DFT results

short-circuited TiN(111)/Hf0.5Zr0.5O2(001)/TiN(111) capacitor with a polar Pca2_1 film and N-terminated electrodes, 8 cation planes thick, ordered alloy, rock-salt TiN strained to fit the film, abrupt single-domain model, polarization counted from cubic fluorite, with 1/2 O added for each outermost cation at its top interface, polarized toward the top interface, planes counted from the interface that the polarization points away from; r²SCAN+rVV10 (remark: not checked against measurements; an electrode reconstructed); layer-projected DOS at the Fermi energy, cation layer 7: 1.2e-05 per eV per cation; layer-projected DOS at the Fermi energy, cation layer 8: 0.00021 per eV per cation